A B atom (bonded to 3 Cl, and to 2 Cu of the surface) of intact adsorbed BCl3 on bare Cu(100) slab (surface concentration Γ = 0.99 nm⁻²) was studied in RPBE ΔSCF on r2SCAN+rVV10 geometries (remark: its lab check passed, but had no case like this), where its B 1s BE (vs. E_F, one-point calibration to experiment) equals 191.56 eV.

Within r2SCAN+rVV10//rev-vdW-DF2, NH₂ on the (321) surface of molybdenum precovered with 6.3 iodine atoms per nm² (in-plane cell area 1.11 nm²) (remark: the same calculation in rev-vdW-DF2 missed its lab check on clean surfaces) is found to have a formation energy relative to NH₃(g) and H₂(g) of -1.24 eV and a coverage-induced change in adsorption energy from the clean surface (positive if weaker) of 0.63 eV.

the reaction SiH2I2* → SiH2I* + I* on Si-terminated CoSi2(111) precovered with 3.4 (EtCp) per nm² (1.49 nm² cell) was studied in optB88-vdW//rev-vdW-DF2 (remark: not checked against measurements; the layer rearranges into a higher form than its reference, and a lower one may exist; the layer has a lower arrangement that the search missed), where its surface reaction energy ΔE, each adsorbate in its own cell equals -0.86 eV.

antipolar orthorhombic (Pbca) Hf₀.₅Zr₀.₅O₂ doped with 6.25 cat.% Lu, charge-compensated by oxygen vacancies on 1.56% of the O sites (Hf₁₅Zr₁₅Lu₂O₆₃ SQS supercell, one configuration, matched to the polar phase's (001) plane at +2% biaxial strain, own lowest-energy orientation) was studied in r²SCAN (remark: not checked against measurements), where its energy difference from the polar Pca2_1 film, E − E_film(Pca2_1) equals -17.6 meV per formula unit.

Within PBE0-D3(BJ)/SMD//B3LYP-D4, the aqueous cleavage of the Ti-N bond of TiF3-NH2 (a cluster model of the oxidised surface of a nitride of Ti) by water (3 further explicit waters, in pure water, hydrolysis) (remark: this method missed its lab check; includes the metal's uptake of water; the metal may hold too few waters) is found to have a Gibbs free energy of association of the separated reactants into the reactant complex at 25 °C of -96.0 kJ mol⁻¹, an activation free energy ΔG‡ for breaking the Ti-N bond at 25 °C (referenced to infinitely separated reactants) of -50.2 kJ mol⁻¹ and a Gibbs free energy change from the separated reactants to the product complex at 25 °C of -103.0 kJ mol⁻¹.

RhF₆ adsorbed on the Rh(111) surface precovered with 7.9 × 10^14 CO/cm² (in-plane cell area 1.01 nm²) was studied in optB88-vdW//rev-vdW-DF2 (remark: the same calculation in rev-vdW-DF2 missed its lab check on clean surfaces), where its adsorption energy (negative values indicate binding) equals -3.53 eV and its coverage-induced change in adsorption energy from the clean surface (positive if weaker) equals 0.77 eV.

Within DD-PBE0 on HSE06 geometries, a complex of an aluminum-on-zirconium substitution and a titanium-on-hafnium substitution in hafnium zirconium oxide (HfZrO₄) (Pc) (polar orthorhombic phase, Hf and Zr in alternate (001) planes, charge 0, spin 1/2, about C1 symmetry, nucleus: O with 1 Ti at 1.96 Å and 2 Zr at 2.03 to 2.28 Å, 2.7 Å from the atom with the most spin) (remark: a lower, rearranged state exists) is found to have an isotropic hyperfine parameter a for ¹⁷O of -7.12 MHz, an anisotropic ¹⁷O hyperfine coupling constant b (A∥ = a + 2b) of -7.97 MHz, an e²qQ/h for ¹⁷O of 1.99 MHz and a spin-up minus spin-down electron count in the atom's Voronoi cell of 0.045 electrons.

Within HSE06 ΔSCF on r2SCAN+rVV10 geometries, a Cl atom (bonded to W; accepting an H bond from O; one of 2 alike) of intact adsorbed WCl6 on HfO₂(-111) (monoclinic, hydroxylated, 2.3 terminal OH nm⁻² + 2.3 bridging OH nm⁻²) (surface concentration Γ = 0.76 nm⁻²) (remark: its lab check passed, but had no case like this; at best metastable, as a reacted form is lower; a bond of the surface opens; less sure, as electrons probably drifted into a level that the hole pulls down) is found to have a Cl 2p3/2 core ionization energy (relative to the vacuum level of the surface with no adsorbate, calibrated using one experimental peak) of 204.23 eV.

Si₂H₆* dissociation to 2 SiH₃* on NiSi(111) (mixed Ni/Si termination) with a CH₂CHCH₂ coverage of 1.7 nm⁻² (in-plane cell area 1.16 nm²) was studied in r2SCAN+rVV10//rev-vdW-DF2 (remark: the same calculation in rev-vdW-DF2 missed its lab check on clean surfaces' barriers; the saddle has no imaginary mode on a rigid slab; the surface itself rearranges; an earlier saddle may be higher), where its reverse activation barrier from the separately adsorbed products equals 1.58 eV and its saddle-point energy with respect to the gaseous reactant equals -0.46 eV.

Within harmonic transition-state theory on RPBE//rev-vdW-DF2, SiHCl₃* → SiCl₃* + H* on NbSi₂(10-12), Si-terminated, 3.9 N(CH₃)₂ nm⁻² precoverage (in-plane cell area 1.53 nm²) (remark: the surface itself rearranges; the barrier may be too low, as DFT didn't follow the whole path; may be too fast, as any rise to the separated fragments isn't counted) is found to have a log10 of the reactive sticking probability at 300 °C, assuming no blocking by the layer of -17.6.

thermal ALD of Mo₅Si₃ on Si-terminated Mo₅Si₃(110) using MoO₂Br₂ and then SiH₃Cl (doses: 10 Pa for 2 s then 100 Pa for 10 s, with 5 s purges) was studied in a mean-field microkinetic model on rev-vdW-DF2 (worse than guessing on published processes) (remark: this model missed its lab check; some by-products' volatility is assumed; saturation is unsure, as dense layers rebuild the surface; no growth of Mo5Si3, with solid SiO2 favoured; that may be false, as this functional puts deposition too far uphill), where its net growth per cycle of molybdenum at a deposition temperature of 400 °C equals 0.00 atoms/nm² and its net growth per cycle of silicon at a deposition temperature of 400 °C equals 0.00 atoms/nm².

Within r2SCAN+rVV10, a surface O atom (bonded to 2 Ga, and to Zn of the adsorbate; 0.4 Å above the adsorbate-free surface's top heavy atom) beside reacted ZnEt2 (split into C2H5Zn (on Ga and O) and C2H5 (on Ga)) on β-Ga₂O₃ (010) surface without adsorbates (surface concentration Γ = 0.73 nm⁻²) (remark: the surface is metastable, as it has a lower form; other products may be lower) is found to have a shortest O–Ga bond length of 1.86 Å, a maximum O–Ga bond length of 1.88 Å and a r(O_surf–Zn_ads) of 1.95 Å.

Within r2SCAN+rVV10 on rescaled rev-vdW-DF2 geometries, near-surface O diffusion into the Sc-terminated ScSi(010) slab (axes c < a < b, the most weakly bound atom of an adsorbed layer of 5.2 O atoms/nm² (3 per cell), with the others left on the surface, from its most stable site up to 2.15 Å deep to that 2.15 to 4.3 Å deep) (remark: not checked against measurements; the saddle leads to a state with a displaced host atom) is found to have a zero-point-exclusive overall barrier height of 0.98 eV.

Within r2SCAN molecular dynamics, the recoil ejection of I from the surface of Si(100)-(2×1), with one H on each dimer atom, then modified (H replaced by I: 6.8 per nm²) (kick along the outward normal to the I atom, which has 1 I-Si bond to the surface and is outermost, 1.18 nm² cell at 0 K, one trajectory after a recoil of 3.732 eV) is found to have a height gained by the iodine atom after 23.62 fs of 0.54 Å, a height gained by the iodine atom after 47.47 fs of 1.01 Å, a height gained by the iodine atom after 79.26 fs of 1.52 Å, a height gained by the iodine atom after 122.98 fs of 2.03 Å and a height gained by the iodine atom after 174.65 fs of 2.53 Å.

Within r2SCAN+rVV10, the β-Si₃N₄(0001) surface bearing 6.0 OH and 6.0 NH per nm², with 2.7 HCl per nm² adsorbed (surface area of 1.50 nm² per cell) (remark: a rebuilt layer, which a real surface needn't reach; the starting surface has a lower form) is found to have a VBM of the upper half of the slab vs. vacuum of -5.82 eV and a LUMO energy of the top half of the slab with respect to the vacuum level of -1.00 eV.

a parallel bilayer of GaSe-type InS on SnSe2 midway between AbC AbbA and AbC BccB stacking (stacking listed bottom to top, anions in uppercase, layers strained to a common in-plane lattice constant) was studied in DFT-LDA (remark: not checked against measurements), where its energy relative to AbC AbbA stacking equals 23.34 meV per unit cell, its perpendicular distance between facing atomic planes of neighbouring layers equals 2.974 Å and its out-of-plane potential difference (top minus bottom, in vacuum) equals 16.2 mV.

Within LAK ΔSCF on r2SCAN geometries, a Zn atom (with a share of the trapped electrons; neighbours O at 1.98, 2.00 and 2.12 Å; nearest metal Ga at 2.47 Å; 1.71 Å from the defect) at an O vacancy (charge 0; the missing O was bonded to 1 In, 2 Ga and 1 Zn; nearest metals Ga at 1.5 Å, Zn at 1.7 Å, Ga at 2.3 Å, In at 2.3 Å and Ga at 3.5 Å) in a-InGaZnO (In:Ga:Zn = 1:4:1) (remark: not checked against measurements; a learned potential made the glass) is found to have a Zn 2p binding energy relative to the average for zinc in the defect-free film of -0.37 eV.

Within ωB97M(2) with measured sublimation enthalpies, the reaction Ru(acac)3(g) + 45/16 Al(CH3)3(g) → Ru(s) + 45/16 Al(acac)(CH3)2(g) + 3/8 CHCCHCO(g) + 9/4 CH4(g) (acac: acetylacetonate) (remark: the same calculation in ωB97M-V missed its lab check) is found to have a ΔH_r at 298 K of -6.44 eV.

An In atom (bonded to 5 O; 2.59 Å from the defect) at interstitial H (charge +1; as a hydroxyl; nearest metals In at 2.4 Å, In at 2.6 Å, Ga at 2.8 Å, In at 2.8 Å and In at 3.0 Å) in amorphous indium gallium oxide with an atomic In:Ga ratio of 3:1 was studied in r²SCAN (remark: such values missed their lab check, which had only other elements; a learned potential made the glass; includes a lasting rearrangement of the glass), where its C_Q(¹¹⁵In) equals -178 MHz and its η_Q equals 0.76.

Within HSE06 on r2SCAN geometries, MgZnO₂:W (space group Pmc2₁) with W substituting 6.25% of Mg, [W_Mg] = 1.3×10²¹ cm⁻³ (long-range-ordered alloy, q = 0 dopant with periodic images, r2SCAN lattice of the undoped host, site point group m, no SOC) (remark: not checked against measurements; another form is close in energy, and other methods may prefer it) is found to have a mean energy of the lowest W d minority-channel level in the conduction band above the VB edge of 5.91 eV, a bottom of the lowest minority-spin W d level in the conduction band, above the valence band edge of 5.81 eV, an E_top − E_VBM of the lowest minority-spin W d resonance in the conduction band of 5.97 eV, a filling of the lowest minority-spin W d level in the conduction band of 0.0 % and a percentage of the lowest minority-spin W d level in the conduction band residing on W of 63 %.

Within r2SCAN+rVV10, the removal of one surface atom as SiS(g) on rearranged form of bare C54-TiSi2(001), after adsorbing 5.1 S per nm² (1.57 nm² cell) (remark: not checked against measurements; a rebuilt layer, which a real surface needn't reach; an upper bound) is found to have a ΔE_rem (minimum over sites found, any ligands supplied by the surface) of 4.73 eV.

A Ga atom (bonded to 5 O; 2.64 Å from the defect) at interstitial H (charge +1; as a hydroxyl; nearest metals Ga at 2.6 Å, Ga at 2.6 Å, Ga at 2.7 Å, Ga at 3.1 Å and In at 3.3 Å) in amorphous indium gallium oxide with an atomic In:Ga ratio of 1:2 was studied in r²SCAN (remark: not checked against measurements; a learned potential made the glass; includes a lasting rearrangement of the glass; without the cell's charged background, about 0.2 eV higher per unit of positive charge; with the core hole its sign may differ), where its ΔE_B(Ga 1s, initial state) with respect to the pristine-film Ga average equals 0.17 eV and its initial-state contribution to the Ga 1s binding energy shift, referenced to the same atom with no defect present equals 0.07 eV.

Within r²SCAN, an In atom (bonded to 5 O; to 6 O without the defect; 2.60 Å from the defect) at interstitial H (charge +1; as a hydroxyl; nearest metals Ga at 2.6 Å, In at 2.6 Å, In at 2.8 Å, In at 3.0 Å and In at 3.3 Å) in a-InGaZnO (In:Ga:Zn = 4:1:1) (remark: not checked against measurements; a learned potential made the glass; the structure isn't a minimum in HSE06; includes a lasting rearrangement of the glass; without the cell's charged background, about 0.2 eV higher per unit of positive charge; with the core hole its sign may differ) is found to have a ΔE_B(In 1s, initial state) with respect to the pristine-film In average of 0.01 eV and an initial-state contribution to the In 1s binding energy shift, referenced to the same atom with no defect present of 0.23 eV.

Within HSE06 (partly with r2SCAN force constants) + T-matrix, a rhodium-on-magnesium substitution in magnesium oxide (MgO) (Fm-3m) (charge state +1) (remark: not checked against measurements; the defect's scattering is probably a little low; a charged defect's resonance can depend on the cell's size) is found to have a lowest frequency of resonant phonon scattering, identified from phase shifts, sharp or broad of 14 THz.

Within GGA-PBEsol, Ti substituting for Al at the coincidence interface of RuAl(110) with N-terminated TiN(111) (one solute atom per 1.64 nm², matched at 13:21 surface cells, rotated by 11.3°, TiN strained by 1.7% and -1.2%) (remark: the same calculation in r2SCAN missed its lab check; an idealized interface, with no sites tried inside the TiN) is found to have a change in ideal work of separation per segregant atom, Rice-Wang thermodynamic model, segregant on the RuAl fracture surface (negative if embrittling) of 0.81 eV.

Within r²SCAN, t-phase ZrO₂ (space group P42/nmc) with 12.5 cation% Sc and 6.25 cation% Mo (fully relaxed Zr₂₆Sc₄Mo₂O₆₄ supercell, one special quasi-random structure) (remark: not checked against measurements) is found to have a shortest lattice parameter of the pseudocubic cell of 5.082 Å, an intermediate axis length of the pseudocubic unit cell of 5.098 Å and a longest edge of the pseudocubic cell of 5.212 Å.

An In atom (bonded to 5 O; 3.11 Å from the defect) at interstitial H (charge -1; as a hydroxyl; nearest metals Ga at 2.5 Å, In at 2.6 Å, Zn at 2.6 Å, Zn at 3.0 Å and In at 3.1 Å) in a-InGaZnO (In:Ga:Zn = 3:2:1) was studied in LAK on r2SCAN geometries (remark: such values missed their lab check, which had only other elements; a learned potential made the glass; it may ionize in a larger cell; metals trap two of the electrons, and in HSE06 such forms are almost never as stable as charge +1; includes a lasting rearrangement of the glass), where its C_Q(¹¹⁵In) equals -172 MHz.

Within rev-vdW-DF2, the reaction Pt(CH2CHCH2)* → Pt* + CH2CHCH2* on Pt(111) (remark: this method puts whole depositions too far uphill) is found to have a surface reaction energy ΔE, each adsorbate in its own cell of 0.34 eV.

Within r²SCAN, a recoiling O atom in indium gallium zinc oxide (InGaZnO₄) (layered Ga/Zn-ordered structure (b < a < c), 2 Ga + 2 Zn bonded neighbours, 182-atom box, T = 0 K, kick [-0.03 -1 -0.16], 44° off the nearest bond direction, miss distance 0.7 Å to the Ga atom 3.9 Å ahead, single 17.2 eV run) (remark: not checked against measurements; may be off, as a trajectory didn't conserve energy well; may depend on the k-points and the cell's size) is found to have a trajectory maximum of E_pot − E_pot(perfect crystal) of 12.75 eV.

an O interstitial near where Al₂O₃ meets the (0001) face of GaN (2.2 Å into the GaN from interface 1, the Ga face, (0001), of GaN against Al2O3, bonded to 4 Ga at charge +2, bonded to 3 Ga at charge -2) was studied in HSE (remark: one site in one model; not converged with the cell's size; this method missed its lab check), where its trap energy E_T − E_V for the 0/-2 transition, with respect to the GaN valence band equals 2.66 eV, its (0/-2) charge transition level below the CBM of GaN equals 0.55 eV, its ε(0/-2) − E_VBM, a-Al₂O₃ equals 3.06 eV and its E_c − E(0/-2), amorphous Al₂O₃ equals 2.37 eV.

Within r²SCAN, interstitial Rh in amorphous Zn₂SiO₄ (charge state +3, E_F at midgap, averaged over the lowest-energy site of each cell) (remark: not checked against measurements; a learned potential made the glass) is found to have a solution energy relative to bulk Rh of 2.32 eV and a solution energy relative to a free rhodium atom of -3.09 eV.

Within r2SCAN on HSE06 geometries, an iridium-on-aluminum substitution in alpha-Al₂O₃ (spin-1/2 center with charge -1 and roughly C1 symmetry) is found to have a combined contribution of all aluminum atoms to the net spin magnetisation of 0.00 electrons, a combined contribution of all iridium atoms to the net spin magnetisation of 0.71 electrons and a combined contribution of all oxygen atoms to the net spin magnetisation of 0.28 electrons.